DFT results

1. FeS2I [C2/m, no. 12]: SOGGA (remark: doubtful: it includes the strain energy of another functional's geometry) energy of formation -0.29 eV/atom
2. MgCd2ZnTe4 [R3m], R3m order with 30% unlike pairs: LDA (remark: doubtful: it includes the strain energy of another functional's geometry) energy of formation -0.39 eV/atom